According to DFT-PBE, ordered Hf0.25Zr0.5Ti0.25N [Imm2] (ε_biax = +1.5% in the (001) plane) has a lattice constant a of 3.176 Å, a lattice constant b of 10.97 Å, a lattice constant c of 5.367 Å, a density of 8.257 g/cm³, a mean distance to the nearest neighbour of 2.233 Å and a shortest distance from Ti to its first shell of neighbours of 2.217 Å.
According to DFT-r2SCAN, NaSn3 [Pm-3m] (+2.4% uniaxial strain along [001]) has a volume of 26.3 Å³ per atom.